{"compound": "Ba2ZrTiO6", "space_group": "Fm-3m", "method": "r2SCAN meta-GGA", "energy of formation [eV per atom]": -3.51}
{"compound": "Sc2GaN3 (scandium gallium nitride)", "space_group": "P-3m1, No. 164", "method": "DFT-LDA", "energy of formation [eV per atom]": -1.70}
{"compound": "RhPt2Te6 (rhodium platinum telluride)", "space_group": "C2/m, No. 12", "method": "r2SCAN meta-GGA", "remark": "doubtful: it includes the strain energy of another functional's geometry", "energy of formation [eV per atom]": -0.46}
{"compound": "AlAs2Ga3P2", "space_group": "P3m1, No. 156", "method": "PET-MAD-S 1.6 (machine-learned potential)", "energy of formation [eV per atom]": -0.52}